DFT results

| compound | symmetry | case | method | remark | mean distance from the Cr site to its 4 nearest neighbours [Å] |
|---|---|---|---|---|---|
| monoclinic CrZnSSe | Cm | - | DFT (PBE) | not the ground state | 2.411 |
| Hg2CrO4 | - | freestanding sheet | DFT (PBE) | - | 1.664 |